r2SCAN run on AlPd₂ (No. 62) finished: mean phonon frequency (Pd) = 138 cm-1, mean phonon frequency (Al) = 257 cm-1
r2SCAN+U run on scheelite-type CrO₄Y finished: mean phonon frequency (Y) = 174 cm-1, mean phonon frequency (Cr) = 380 cm-1, mean phonon frequency (O) = 437 cm-1
r2SCAN+rVV10 run on GeSi2As3 (C2/m) finished: mean phonon frequency (Ge) = 193 cm-1, mean phonon frequency (Si) = 342 cm-1, mean phonon frequency (As) = 168 cm-1
r2SCAN run on Ba₃Cu₂Ho₂O₁₀Pt (No. 12) finished: mean phonon frequency (Ba) = 105 cm-1, mean phonon frequency (Ho) = 141 cm-1, mean phonon frequency (Cu) = 212 cm-1, mean phonon frequency (Pt) = 199 cm-1, mean phonon frequency (O) = 393 cm-1
r2SCAN+rVV10 run on 2H-NbSe₂ finished: mean phonon frequency (Nb) = 196 cm-1, mean phonon frequency (Se) = 167 cm-1
r2SCAN run on Al₈Fe₄U (No. 139) finished: mean phonon frequency (U) = 98 cm-1, mean phonon frequency (Fe) = 214 cm-1, mean phonon frequency (Al) = 276 cm-1
r2SCAN+U run on Cs2RbV3F12 (P-1) finished: mean phonon frequency (Cs) = 53 cm-1, mean phonon frequency (Rb) = 93 cm-1, mean phonon frequency (V) = 322 cm-1, mean phonon frequency (F) = 284 cm-1
r2SCAN run on BaCINO (No. 62) finished: mean phonon frequency (Ba) = 83 cm-1, mean phonon frequency (C) = 867 cm-1, mean phonon frequency (O) = 454 cm-1, mean phonon frequency (N) = 548 cm-1, mean phonon frequency (I) = 66 cm-1
r2SCAN run on WC-type NbN (P-6m2) finished: mean phonon frequency (Nb) = 276 cm-1, mean phonon frequency (N) = 529 cm-1
r2SCAN+rVV10 run on AgCsPSe₃ (No. 14) finished: mean phonon frequency (Cs) = 53 cm-1, mean phonon frequency (Ag) = 85 cm-1, mean phonon frequency (P) = 371 cm-1, mean phonon frequency (Se) = 133 cm-1
r2SCAN run on AgBaC₂O₆ (No. 15) finished: mean phonon frequency = 499 cm-1, Debye temperature of the mean phonon frequency = 957 K, widest phonon gap = 350 cm-1, zero point energy = 92.8 meV/atom, isochoric specific heat at 298 K = 0.453 J/(g K)
r2SCAN run on AgS₂Sc (No. 12) finished: mean phonon frequency (Ag) = 67 cm-1, mean phonon frequency (Sc) = 206 cm-1, mean phonon frequency (S) = 241 cm-1
r2SCAN+rVV10 run on AuLaSSe₂Sr (No. 63) finished: mean phonon frequency (Sr) = 96 cm-1, mean phonon frequency (La) = 112 cm-1, mean phonon frequency (Au) = 51 cm-1, mean phonon frequency (Se) = 130 cm-1, mean phonon frequency (S) = 216 cm-1
r2SCAN+U run on GeMnO₆Pt (No. 163) finished: mean phonon frequency (Mn) = 295 cm-1, mean phonon frequency (Pt) = 209 cm-1, mean phonon frequency (Ge) = 268 cm-1, mean phonon frequency (O) = 499 cm-1
r2SCAN run on Ru₇Ta (No. 187) finished: mean phonon frequency (Ta) = 132 cm-1, mean phonon frequency (Ru) = 182 cm-1
r2SCAN+U run on Co₂O₅P (No. 15) finished: mean phonon frequency (Co) = 223 cm-1, mean phonon frequency (P) = 644 cm-1, mean phonon frequency (O) = 496 cm-1